Calculated properties

formula  symmetry  case  theory  remark  result  experiment
Sc6Ru5Si  Cmmm  -  DFT-r2SCAN  -  free-carrier plasma frequency 4.5 eV; rms Fermi velocity √⟨v_F²⟩ 0.51 ×10⁶ m/s; N_↑(EF) + N_↓(EF) 0.49 per eV per atom; λep 0.23; transport e-ph coupling strength (λtr) 0.23; phonon energy at which the cumulative transport electron-phonon coupling reaches half its total 18 meV  -
BaMnB2O5  P21/c, #14  -  r2SCAN+U  -  constant-volume specific heat capacity at 298 K 0.500 J g⁻¹ K⁻¹  -
A-type Y2O3  P-3m1, #164  absolute temperature 600 K  DFT-r2SCAN  -  median free path of the heat carriers 4.0 nm; median group velocity of heat-carrying phonons 3.8 km/s; κ-weighted median phonon relaxation time 1.2 ps  -
VFeRuAl  F-43m  -  DFT-HSE06  -  optical dielectric constant 25.2; RI 5.02; double refraction 0.000; reflectivity below the band gap 0.446; electronic dipole polarizability 10.5 Å³ per formula unit  -
RbHoO2  R-3m, #166  -  DFT-HSE06  -  optical dielectric constant 3.33; RI 1.82; double refraction 0.085; reflectivity below the band gap 0.085; electronic dipole polarizability 7.02 Å³ per formula unit  -
Ce3MgAlS7  P63, #173  absolute temperature 300 K  DFT-r2SCAN  -  third-order force as a percentage of the second-order force for classical thermal displacements 18; percentage of the inverse lifetime of heat-carrying phonons due to four-phonon collisions 4; percentage of lattice thermal conductivity from wave-like tunnelling 13  -
Fe2SeS  P4mm  at 600 K  r2SCAN+rVV10  -  frequency below which phonons contribute 50% of κL in 100 nm grains 52 cm^-1; frequency below which phonons contribute 90% of κL in 100 nm grains 149 cm^-1  -
GaO  P41212, #92  p-type conduction  r2SCAN with spin–orbit coupling  The holes are so heavy that they may hop rather than move in bands, which the calculation assumes  300 K Seebeck coefficient when doped to 1e+18 carriers per cubic centimeter 824 μV K⁻¹; 300 K Seebeck coefficient when doped to 1e+19 carriers per cubic centimeter 626 μV K⁻¹; 300 K Seebeck coefficient when doped to 1e+20 carriers per cubic centimeter 427 μV K⁻¹; 300 K Seebeck coefficient when doped to 1e+21 carriers per cubic centimeter 226 μV K⁻¹  -
GeAs4Se8  F-43m, #216  p-type conduction  HSE06 with spin–orbit coupling  -  900 K Seebeck coefficient when doped to 1e+18 carriers per cubic centimeter 141 μV K⁻¹; 900 K Seebeck coefficient when doped to 1e+19 carriers per cubic centimeter 506 μV K⁻¹; 900 K Seebeck coefficient when doped to 1e+20 carriers per cubic centimeter 325 μV K⁻¹; 900 K Seebeck coefficient when doped to 1e+21 carriers per cubic centimeter 140 μV K⁻¹  -
La2Si2O7  P21/c, #14  -  DFT-r2SCAN  -  E_hull 57 meV atom⁻¹; E_coh 6.80 eV/atom; density 4.64 g/cm3  La2Si2O7 (monoclinic, P21/c): density 4.85 g/cm³
C3H4CuN3S  P21/c, #14  -  r2SCAN+rVV10  -  average on-site harmonic force constant for copper 75 N/m; average on-site harmonic force constant for carbon 804 N/m; average on-site harmonic force constant for nitrogen 653 N/m; average on-site harmonic force constant for hydrogen 231 N/m; average on-site harmonic force constant for sulfur 217 N/m  -
ordered Ba1.5Sr0.5Si  Pmc21, #26  conduction electrons  HSE06 with spin–orbit coupling  -  300 K Seebeck coefficient when doped to 1e+18 carriers per cubic centimeter -418 μV K⁻¹; 300 K Seebeck coefficient when doped to 1e+19 carriers per cubic centimeter -226 μV K⁻¹; 300 K Seebeck coefficient when doped to 1e+20 carriers per cubic centimeter -77 μV K⁻¹; 300 K Seebeck coefficient when doped to 1e+21 carriers per cubic centimeter -35 μV K⁻¹  -
La3CuSiS7  P63, #173  -  DFT-r2SCAN  -  highest phonon frequency ω_max 561 cm^-1; maximum longitudinal phonon frequency at the Gamma point 560 cm^-1; phonon band centre 212 cm^-1; Debye temperature from the mean lattice vibrational frequency 408 K; largest gap in the phonon spectrum 96 cm^-1; zero-point energy 39.5 meV atom⁻¹  -
CdZnS2  I-42d  holes  HSE06 with spin–orbit coupling  -  900 K Seebeck coefficient when doped to 1e+18 carriers per cubic centimeter 737 μV K⁻¹; 900 K Seebeck coefficient when doped to 1e+19 carriers per cubic centimeter 539 μV K⁻¹; 900 K Seebeck coefficient when doped to 1e+20 carriers per cubic centimeter 343 μV K⁻¹; 900 K Seebeck coefficient when doped to 1e+21 carriers per cubic centimeter 162 μV K⁻¹  -
FeTaO4  Pbcn, #60  absolute temperature 300 K  r2SCAN+U  -  lattice thermal conductivity (kL) 6.3 W/m·K; lattice contribution to thermal conductivity in the isotopically pure limit 6.3 W/m·K; κ_lat (grain size 100 nm) 4.4 W/m·K; phonon thermal diffusivity Dph 2.2 mm²/s; constant-volume volumetric heat capacity ρc_v 2.83 MJ/(m³ K); specific-heat-weighted anharmonic phonon linewidth in percent of frequency 2.5  -
AgSbO3  Fd-3m, #227  -  r2SCAN with spin–orbit coupling  The undoped crystal's own electrons and holes change the coefficient by 10 μV/K or more up to 10¹⁸ per cm³ at 600 K and up to 10¹⁹ at 900 K, and the second set's often at heavier doping and lower temperature too. Those values, of which some even have their sign reversed, hang on the gap, and on giving electrons and holes the same relaxation time. r2SCAN usually makes a gap too narrow. HSE06 gives these bands a gap of 2.00 eV; The holes are so heavy that they may hop rather than move in bands, which the calculation assumes  thermoelectric power of the undoped crystal at 600 K -623 μV K⁻¹; thermoelectric power of the undoped crystal at 900 K -410 μV K⁻¹  -
CaAl2Si2  P-3m1, #164  -  DFT-r2SCAN  -  coefficient of thermal expansion (CTE) in the a direction at 300 K 8.5 10⁻⁶/K; axial thermal expansivity (1/b)(db/dT) at 300 K 8.5 10⁻⁶/K; coefficient of thermal expansion (CTE) in the c direction at 300 K 15.2 10⁻⁶/K  -
SrCo(AsO4)(OH)  P212121, #19  -  r2SCAN+U and HSE06  -  wavenumber of the highest-lying longitudinal polar phonon 3537 cm^-1  -
Sm3AgSiS7  P63, #173  absolute temperature 600 K  DFT-r2SCAN  -  lattice thermal conductivity along the a axis within a single 100 nm grain 0.74 W/m·K; κL ∥ b (within one 100 nm grain) 0.74 W/m·K; intragranular κ_lat along the c axis (grain size 100 nm) 1.5 W/m·K  -
BaAgAuGeSe4  C2, #5  absolute temperature 300 K  r2SCAN+rVV10  -  lattice thermal conductivity (kL) 0.66 W/m·K; lattice contribution to thermal conductivity in the isotopically pure limit 0.67 W/m·K; κ_lat (grain size 100 nm) 0.55 W/m·K; phonon thermal diffusivity Dph 0.45 mm²/s; constant-volume volumetric heat capacity ρc_v 1.48 MJ/(m³ K); specific-heat-weighted anharmonic phonon linewidth in percent of frequency 5.3  -
BaPdRhO6  P312  -  DFT-r2SCAN  may be too low, without LO-TO splitting  highest phonon frequency ω_max 650 cm^-1  -
InRuO4  P21/c  at 600 K  DFT-r2SCAN  -  third-order force as a percentage of the second-order force for classical thermal displacements 22; percentage of the inverse lifetime of heat-carrying phonons due to four-phonon collisions 10; percentage of lattice thermal conductivity from wave-like tunnelling 9  -
BiGaAl2Se6  C2/c, #15  -  r2SCAN and r2SCAN+rVV10  -  wavenumber of the highest-lying longitudinal polar phonon 444 cm^-1  -
olivine-type CaCoGeO4  -  -  r2SCAN+U and HSE06  -  optical dielectric constant 3.19; phonon contribution to the static permittivity 4.64; RI 1.79; double refraction 0.109; reflectivity below the band gap 0.080; electronic dipole polarizability 9.10 Å³ per formula unit  -